monoclinic P6SiSn5 (Cm) was studied in HSE06+D3(BJ) (remark: doubtful: it includes the strain energy of another functional's geometry), where its E_form equals 0.0 eV per atom.
Within r2SCAN+rVV10, triclinic AuClS (P-1) is found to have an E_form of -0.3 eV per atom.